According to r2SCAN, orthorhombic HfTcSi<sub>2</sub> [Pbam] has a mean atomic volume of 15.3 A^3/atom. At the r2SCAN level, tetragonal NiZnAs [P4/nmm] shows a mean atomic volume of 14.3 A^3/atom. According to r²SCAN+U, Mn11As2O16 [C2/m] has a mean atomic volume of 11.8 A^3/atom. According to r²SCAN+D4, monoclinic Al<sub>4</sub>HfS<sub>8</sub> [P2/m] has a mean atomic volume of 21.7 A^3/atom. According to r2SCAN, AgHgRu2O7 [Imma] has a mean atomic volume of 11.9 A^3/atom. According to r2SCAN, rhombohedral Gd<sub>14</sub>Cu<sub>13</sub>AuO<sub>42</sub> [R-3] has a mean atomic volume of 11.0 A^3/atom. At the r2SCAN level, Ba2Ag(PO4)2 [C2/m] shows a mean atomic volume of 16.7 A^3/atom. At the r²SCAN+rVV10 level, triclinic Cd<sub>2</sub>Zn<sub>5</sub>Cl<sub>12</sub> [P1] shows a mean atomic volume of 24.6 A^3/atom. At the r2SCAN level, monoclinic AgScW<sub>2</sub>O<sub>8</sub> [C2/c] shows a mean atomic volume of 12.3 A^3/atom. At the r²SCAN+rVV10 level, NH4GeCl3 [Pna21] shows a mean atomic volume of 16.5 A^3/atom. At the r²SCAN+rVV10 level, trigonal PbThI<sub>6</sub> [P-31c] shows a mean atomic volume of 45.5 A^3/atom. At the r2SCAN level, tetragonal MgRu<sub>2</sub>ZnSi<sub>2</sub> [P-4m2] shows a mean atomic volume of 13.3 A^3/atom. According to HSE06, Ag2ScAlSi4O12 [C2] has a mean atomic volume of 11.1 A^3/atom. According to HSE06, monoclinic TlAgW<sub>2</sub>O<sub>8</sub> [P2/c] has a mean atomic volume of 13.2 A^3/atom. At the r2SCAN level, tetragonal LiSr<sub>2</sub>TeF<sub>3</sub> [P4/nmm] shows a mean atomic volume of 19.5 A^3/atom. According to r²SCAN+rVV10, rhombohedral Na<sub>3</sub>VSe<sub>4</sub> [R3c] has a mean atomic volume of 24.2 A^3/atom.